With rev-vdW-DF2, we obtain for Zr2TiS4Se2 (P3m1, #156) a formation energy of -1.5 eV/atom.
With hybrid DFT (HSE06), we obtain for Mn2Ir3Ge (P-3m1, #164) (P = 6 GPa) a density of states within about 0.2 eV of the Fermi level of 0.246 states/eV per atom, a spin polarisation near the Fermi level of 67.16 %, a shear modulus (Hill average) of 104.5 GPa, a Young's modulus (Hill average) of 275.6 GPa, an elastic constant C11 of 414.8 GPa and an elastic constant C12 of 194.7 GPa.